With DFT (r2SCAN), we obtain for AgZnIn₃ intermetallic [P2₁/m] an Ag 4d orbital occupancy per atom of 9.8, an E_F-referenced center of mass of the occupied Ag 4d partial DOS of -5.22 eV, a Zn 3d orbital occupancy per atom of 10, an E_F-referenced center of mass of the occupied Zn 3d partial DOS of -7.84 eV, an In 5s orbital occupancy per atom of 1.3 and an E_F-referenced center of mass of the occupied In 5s partial DOS of -5.09 eV. With DFT (r2SCAN), we obtain for magnesium zirconium nitride (MgZr₃N) [C2/m] a Zr 4d orbital occupancy per atom of 3.0, an E_F-referenced center of mass of the occupied Zr 4d partial DOS of -1.82 eV, a N 2p orbital occupancy per atom of 4.1 and an E_F-referenced center of mass of the occupied N 2p partial DOS of -5.05 eV. Calculations on Ca₈Zn₂Al intermetallic [Immm] with DFT (r2SCAN) yield a Zn 3d orbital occupancy per atom of 10, an E_F-referenced center of mass of the occupied Zn 3d partial DOS of -6.93 eV, an Al 3p orbital occupancy per atom of 3.9 and an E_F-referenced center of mass of the occupied Al 3p partial DOS of -1.10 eV. Calculations on Au2Al [Cmc21] with DFT (r2SCAN) yield an Au 5d orbital occupancy per atom of 9.6, an E_F-referenced center of mass of the occupied Au 5d partial DOS of -5.48 eV, an Al 3p orbital occupancy per atom of 2.5 and an E_F-referenced center of mass of the occupied Al 3p partial DOS of -4.64 eV. Calculations on SrMgNi₈Sn₄ intermetallic [I422] with DFT (r2SCAN) yield a Ni 3d orbital occupancy per atom of 9.0, an E_F-referenced center of mass of the occupied Ni 3d partial DOS of -1.71 eV, a Sn 5s orbital occupancy per atom of 1.5, an E_F-referenced center of mass of the occupied Sn 5s partial DOS of -8.21 eV, a Sn 5p orbital occupancy per atom of 3.2 and an E_F-referenced center of mass of the occupied Sn 5p partial DOS of -3.60 eV. Calculations on CuBa₂PO [P2₁/m] with DFT (r2SCAN) yield an O 2p orbital occupancy per atom of 5.3 and a centroid of the occupied O 2p PDOS (E_VBM = 0) of -3.53 eV. Calculations on Pd6Ge2As [P-62m] with DFT (r2SCAN) yield an As 4s orbital occupancy per atom of 1.6, an E_F-referenced center of mass of the occupied As 4s partial DOS of -12.62 eV, an As 4p orbital occupancy per atom of 3.5 and an E_F-referenced center of mass of the occupied As 4p partial DOS of -5.39 eV. With r2SCAN+rVV10, we obtain for calcium thorium plutonium phosphide (Ca₃Th₂PuP₆) [C2/m] a P 3p orbital occupancy per atom of 4.1 and a centroid of the occupied P 3p PDOS (E_VBM = 0) of -1.51 eV. With r2SCAN+U, we obtain for FePO₄ [Pc] a Fe 3d orbital occupancy per atom of 5.7, a centroid of the occupied Fe 3d PDOS (E_VBM = 0) of -5.16 eV, a P 3p orbital occupancy per atom of 1.0, a centroid of the occupied P 3p PDOS (E_VBM = 0) of -4.92 eV, an O 2p orbital occupancy per atom of 5.1 and a centroid of the occupied O 2p PDOS (E_VBM = 0) of -2.68 eV. Calculations on lanthanum gold germanide (LaAuGe₃) [Cmcm] with DFT (r2SCAN) yield a La 5d orbital occupancy per atom of 2.0, an E_F-referenced center of mass of the occupied La 5d partial DOS of -3.13 eV, a La 4f orbital occupancy per atom of 0.2, an E_F-referenced center of mass of the occupied La 4f partial DOS of -1.55 eV, an Au 5d orbital occupancy per atom of 9.5 and an E_F-referenced center of mass of the occupied Au 5d partial DOS of -5.58 eV. Calculations on lanthanum niobium oxide (La₈Nb₇O₂₂) [Ccc2] with DFT (r2SCAN) yield a La 5d orbital occupancy per atom of 1.2, an E_F-referenced center of mass of the occupied La 5d partial DOS of -5.47 eV, a La 4f orbital occupancy per atom of 0.2, an E_F-referenced center of mass of the occupied La 4f partial DOS of -4.64 eV, a Nb 4d orbital occupancy per atom of 3.3 and an E_F-referenced center of mass of the occupied Nb 4d partial DOS of -4.53 eV. Calculations on lanthanum silver platinum oxide (La₂AgPtO₆) [C2/m] with DFT (r2SCAN) yield a Pt 5d orbital occupancy per atom of 7.6, a centroid of the occupied Pt 5d PDOS (E_VBM = 0) of -3.78 eV, an O 2p orbital occupancy per atom of 4.8 and a centroid of the occupied O 2p PDOS (E_VBM = 0) of -3.10 eV.